Computed values

## Si(100)-(2×1):I with one I per dimer atom, etch step F2(g) → F (on a further I) + F (on a further I), with none of the surface's bonds parted, and I-I formed (the first reaction of F2 near the Si-Si dimer bond of (*Si)2(*SiI)SiI), simulation box with 1.18 nm² in-plane area
r²SCAN+rVV10 results
remark: includes the strain of a crowded layer
outward supercell dipole with surface-bound products minus that of the starting surface: -0.37 e Å

## OH-terminated α-cristobalite SiO2(101) with 4.9 OH nm⁻² as single silanols, reaction O-Zr(NEtMe)3* + NH2 → O-Zr(NEtMe)2(NMeCHMe)* + NH3 (hydrogen abstraction by a radical; following O-H* + Zr(NEtMe)4 → O-Zr(NEtMe)3* + HNEtMe; the grafted Zr is bonded to one O and one OH of the surface), simulation box cross-sectional area: 1.63 nm2
r²SCAN+rVV10 results
remark: the saddle may be that of another motion
Δμz per cell at the TS relative to the surface before reaction (z along the outward normal): 0.04 e Å

## Ge(100)-(2×1):H with one H per dimer atom, etch step (*Ge)GeCl3 → *GeCl + GeCl2(g) (GeCl2 leaving; once the site has reacted with 2 HCl), simulation box with 1.28 nm² in-plane area
r²SCAN+rVV10 results
remark: may include the relief of strain in an etched pit
post-reaction outward dipole of the simulation cell minus that of the pre-reaction surface (any gas-phase product excluded): 0.25 e Å

## hydroxylated HfO2(-111) of the monoclinic phase, with 2.3 terminal and 2.3 bridging OH groups per nm², reaction O-H* + O-SiH(NMe2)2* → (O)2SiH(NMe2)* + HNMe2 (later ligand exchange; following O-H* + SiH(NMe2)3 → O-SiH(NMe2)2* + HNMe2; the grafted Si is bonded to one O of the surface), simulation box cross-sectional area: 1.31 nm2
r²SCAN+rVV10 results
remark: other bonds change too
Δμz per cell at the TS relative to the surface before reaction (z along the outward normal): 0.09 e Å
highest occupied level of the slab relative to the vacuum level after the reaction and removal of any gaseous product: -6.42 eV
E_LUMO of the reacted slab vs. vacuum (any gas-phase product removed): -1.64 eV
post-step minus pre-step surface dipole moment per cell (outward positive, any released gas excluded): -0.02 e Å